InAl2As2Sb in #119 by PBEsol -> elastic constant C13 45.55 GPa, elastic constant C33 87.40 GPa, elastic constant C44 40.35 GPa, ν (Hill average) 0.277, hardness (Vickers, empirical estimate) 4.720 GPa, speed of sound (longitudinal, polycrystalline) 4.703 km s⁻¹
ordered ZnS0.2Se0.6Te0.2 in #160 by PBEsol -> elastic constant C13 37.34 GPa, elastic constant C33 116.9 GPa, elastic constant C44 24.41 GPa, ν (Hill average) 0.304, speed of sound (longitudinal, polycrystalline) 4.375 km s⁻¹, isotropic aggregate V_S 2.321 km s⁻¹
ordered In0.2Al0.8P in #82 by PBEsol -> elastic constant C13 63.62 GPa, elastic constant C33 121.3 GPa, elastic constant C44 55.86 GPa, ν (Hill average) 0.280, hardness (Vickers, empirical estimate) 6.455 GPa, speed of sound (longitudinal, polycrystalline) 6.892 km s⁻¹
IrCo4 in I4/mmm by PBEsol -> elastic constant C13 187.8 GPa, elastic constant C33 305.5 GPa, elastic constant C44 187.6 GPa, maximum site-projected spin moment 1.692 μ_B, ν (Hill average) 0.266, speed of sound (longitudinal, polycrystalline) 5.783 km s⁻¹
Y2Co2Ga in #127 by r2SCAN (remark: doubtful: it relaxed to a cell whose proportions differ from the given one's by over 8%) -> elastic constant C13 72.00 GPa, elastic constant C33 100.2 GPa, elastic constant C44 54.55 GPa, highest Gamma-point phonon wavenumber of the calculated cell 241.5 cm^-1, maximum site-projected spin moment 1.463 μ_B, ν (Hill average) 0.324
KNa2CrO4 in I-42m by PBEsol -> elastic constant C13 33.13 GPa, elastic constant C33 42.76 GPa, elastic constant C44 20.93 GPa, maximum site-projected spin moment 0.774 μ_B, ν (Hill average) 0.316, speed of sound (longitudinal, polycrystalline) 4.901 km s⁻¹
ordered ScSe0.5S0.5 in #160 by PBEsol -> elastic constant C13 68.17 GPa, elastic constant C33 189.9 GPa, elastic constant C44 76.92 GPa, ν (Hill average) 0.241, speed of sound (longitudinal, polycrystalline) 6.372 km s⁻¹, isotropic aggregate V_S 3.723 km s⁻¹
Sb2S2Te in R-3m by PBEsol+D3 (remark: doubtful: it relaxed to a cell whose proportions differ from the given one's by over 8%) -> elastic constant C13 36.94 GPa, elastic constant C33 70.31 GPa, elastic constant C44 49.42 GPa, ν (Hill average) 0.253
RhCo3 in #166 by PBEsol -> elastic constant C13 119.9 GPa, elastic constant C33 443.4 GPa, elastic constant C44 97.70 GPa, maximum site-projected spin moment 1.793 μ_B, ν (Hill average) 0.285
PtSbSe in P3m1 by PBEsol -> elastic constant C13 50.88 GPa, elastic constant C33 102.5 GPa, elastic constant C44 12.23 GPa, ν (Hill average) 0.392, speed of sound (longitudinal, polycrystalline) 2.993 km s⁻¹, isotropic aggregate V_S 1.263 km s⁻¹
TaRh2Ga in #123 by PBEsol -> elastic constant C13 183.5 GPa, elastic constant C33 351.6 GPa, elastic constant C44 128.4 GPa, ν (Hill average) 0.306, speed of sound (longitudinal, polycrystalline) 5.394 km s⁻¹, isotropic aggregate V_S 2.854 km s⁻¹
Al2BPAs2 in P3m1 by r2SCAN -> elastic constant C13 46.19 GPa, elastic constant C33 219.6 GPa, elastic constant C44 47.28 GPa, ν (Hill average) 0.257, hardness (Vickers, empirical estimate) 7.729 GPa, speed of sound (longitudinal, polycrystalline) 6.634 km s⁻¹
Pt4Ni4Ga in #139 by PBEsol -> elastic constant C13 199.3 GPa, elastic constant C33 320.8 GPa, elastic constant C44 128.1 GPa, maximum site-projected spin moment 0.359 μ_B, ν (Hill average) 0.332, speed of sound (longitudinal, polycrystalline) 4.831 km s⁻¹
LiBaBi in P63/mmc by PBEsol -> elastic constant C13 18.95 GPa, elastic constant C33 39.71 GPa, elastic constant C44 25.78 GPa, ν (Hill average) 0.193, speed of sound (longitudinal, polycrystalline) 3.153 km s⁻¹, isotropic aggregate V_S 1.946 km s⁻¹
Ga2BP3 in #156 by PBEsol -> elastic constant C13 48.80 GPa, elastic constant C33 239.8 GPa, elastic constant C44 59.14 GPa, ν (Hill average) 0.233, hardness (Vickers, empirical estimate) 9.834 GPa, speed of sound (longitudinal, polycrystalline) 6.908 km s⁻¹
Rh3Cu in #166 by PBEsol -> elastic constant C13 150.7 GPa, elastic constant C33 448.7 GPa, elastic constant C44 108.3 GPa, ν (Hill average) 0.284, speed of sound (longitudinal, polycrystalline) 6.034 km s⁻¹, isotropic aggregate V_S 3.314 km s⁻¹
Rh2Co3 in #139 by PBEsol -> elastic constant C13 197.3 GPa, elastic constant C33 323.6 GPa, elastic constant C44 177.6 GPa, maximum site-projected spin moment 1.711 μ_B, ν (Hill average) 0.278, speed of sound (longitudinal, polycrystalline) 6.235 km s⁻¹
Ti3VFe4 in #123 by PBEsol -> elastic constant C13 136.3 GPa, elastic constant C33 377.6 GPa, elastic constant C44 77.74 GPa, maximum site-projected spin moment 0.433 μ_B, ν (Hill average) 0.312, speed of sound (longitudinal, polycrystalline) 6.902 km s⁻¹
Pt2PdNi3 in #156 by PBEsol -> elastic constant C13 151.3 GPa, elastic constant C33 378.6 GPa, elastic constant C44 78.55 GPa, maximum site-projected spin moment 0.820 μ_B, ν (Hill average) 0.324, speed of sound (longitudinal, polycrystalline) 5.033 km s⁻¹
CrCu8 in #139 by PBEsol -> elastic constant C13 140.4 GPa, elastic constant C33 197.4 GPa, elastic constant C44 89.86 GPa, maximum site-projected spin moment 3.172 μ_B, ν (Hill average) 0.342, speed of sound (longitudinal, polycrystalline) 5.139 km s⁻¹
FeCo3 in #139 by r2SCAN -> elastic constant C13 182.4 GPa, elastic constant C33 226.4 GPa, elastic constant C44 131.7 GPa, maximum site-projected spin moment 2.904 μ_B, ν (Hill average) 0.350, speed of sound (longitudinal, polycrystalline) 5.754 km s⁻¹
BaPdAg2 in #166 by PBEsol -> elastic constant C13 17.99 GPa, elastic constant C33 76.41 GPa, elastic constant C44 9.41 GPa, ν (Hill average) 0.341, speed of sound (longitudinal, polycrystalline) 3.175 km s⁻¹, isotropic aggregate V_S 1.560 km s⁻¹
MgMnSi in #129 by PBEsol -> elastic constant C13 56.77 GPa, elastic constant C33 173.7 GPa, elastic constant C44 47.65 GPa, maximum site-projected spin moment 1.795 μ_B, ν (Hill average) 0.272, speed of sound (longitudinal, polycrystalline) 6.625 km s⁻¹
SrVCoP2 in I-4m2 by PBEsol -> elastic constant C13 64.59 GPa, elastic constant C33 92.69 GPa, elastic constant C44 46.51 GPa, maximum site-projected spin moment 0.368 μ_B, ν (Hill average) 0.324, speed of sound (longitudinal, polycrystalline) 5.056 km s⁻¹